Compound	Symmetry	System	Method	Remark	Result
Mg₂AuAg	Fm-3m, no. 225	-	DFT-PBEsol	-	mean atomic volume 17.4 Å3/atom
In7As2Sb5	P1	Ga substituting for In (site 1 of 7), 1 in 14	DFT-HSE06	-	substitutional energy -0.05 eV
chalcopyrite AgInSe₂	-	substitutional Si on the In site (SiIn), 1 in 10	DFT-r2SCAN	-	length of lattice vector a 6.129 angstrom; unit cell dimension c 11.86 angstrom; ⟨d⟩ from the doped site to its 4 NNs 2.323 angstrom; relative change in volume per atom -0.844 %
KTlCdSnTe₄	I222, no. 23	(010) surface plane, 16.8 Å film	DFT-HSE06	-	average nearest-neighbor distance 2.976 angstrom; vertical distance between the film's topmost and bottommost nuclei 15.99 angstrom; shortest nearest-neighbor distance 2.746 angstrom
SrInClBr2	P21/m	(010) surface, 14.1 Å film	DFT-r2SCAN	-	E_surf 0.21 J/m²
CaZn₂Al₂	P4/nmm, no. 129	-	DFT (LDA)	doubtful: it includes the strain energy of another functional's geometry	formation energy per atom -0.29 eV per atom
BaMnCoP₂	I-4m2, no. 119	(100) surface plane, 7.6 Å film	DFT-r2SCAN	doubtful	density of states within about 0.2 eV of the Fermi energy 0.314 states/eV per atom; spin polarization ratio near the Fermi energy 18.82 %; largest local magnetic moment (spin contribution) 3.575 μB
Ba2CoReO6	Fm-3m	-	r2SCAN+rVV10	not the ground state	largest local magnetic moment (spin contribution) 2.384 μB
Nb₂MoNi	P4/mmm, no. 123	(110) surface plane, 4.5 Å film	DFT-PBEsol	-	density of states within about 0.2 eV of the Fermi energy 0.864 states/eV per atom
CaZnAl	C2/m, no. 12	neutral O interstitial (Oᵢ), 36-atom cell	DFT-r2SCAN	-	maximum displacement of a host atom from its unrelaxed position 0.152 angstrom
V3Mn2ReCo3Pt3	P-1	-	DFT-PBEsol	doubtful	magnetization M 0.27 μB/atom
TiIrAu	C2/m, no. 12	(100) surface plane, 13.1 Å film	GAM	-	density of states within about 0.2 eV of the Fermi energy 0.929 states/eV per atom